First-principles data

formula; case; theory; remark; result
alpha-cristobalite SiO2 (101) surface carrying 4.9 × 10¹⁴ single silanols/cm²; band of the Si-O stretch of OH bonded to Si (one mode per cell) at the reacting site after the step O-Hf(C5H5)(NMe2)(OH)* + H2O → O-Hf(C5H5)(OH)2* + HNMe2 (earlier: HfCp(NMe2)3 binds at O-H and loses NMe2 as HNMe2, then H2O replaces the grafted group's NMe2 with OH, releasing HNMe2), cell area 1.6 nm²; PBEsol; "not checked against measurements; the product may have lower forms"; integrated IR absorption intensity per cell, polarised along the surface normal 43 km/mol
OH-terminated amorphous InGaZnO4 (6.9 OH nm⁻²); band of the O-H stretch of OH bonded to Ga (one mode per cell) at the reacting site before the step O-H* + MoO2Cl2 → O-MoO2Cl* + HCl, cell area 1.2 nm²; PBEsol; "not checked against measurements; one small patch, and a learned potential made the glass; rough, from few k-points"; in-plane infrared intensity I_x + I_y per cell 14 km/mol
β-Si3N4(0001) with 6.0 NH2 and 6.0 NH per nm²; "band of the Si-N stretch of NH2 bonded to Hf and Si (the higher in wavenumber of 2 such; one mode per cell) at the reacting site after the step N-H* + N-Hf(NH2)3* → (N)2Hf(NH2)2* + NH3 (earlier: HfCl4 binds at N-H and loses Cl as HCl, then NH3 replaces the grafted group's Cl with NH2, releasing HCl (three times)), 1.5 nm² cell"; rev-vdW-DF2; "not checked against measurements; the product may have lower forms"; integrated IR absorption intensity per cell, polarised along the surface normal 22 km/mol
(2×1) Si(001) with H termination everywhere else; band of the symmetric Ge-H stretch of GeH2 bonded to two Ge (one mode per cell) at the reacting site after the step Ge2H6(g) → Ge2H5* + H* (at the two atoms of one dimer (bare Si and bare Ge)), cell area 2.4 nm²; rev-vdW-DF2; "not checked against measurements; the product may have lower forms"; integrated IR absorption intensity per cell, polarised along the surface normal 16 km/mol